DFT results

formula & symmetry & case & functional & cell volume per atom [Å³ per atom] \\
\hline
CdV2Se4 & C2/m & - & PBEsol & 19.2 \\
Ag3Al5 & Cm & -1% biaxial strain in the (001) plane & HSE06 & 16.5 \\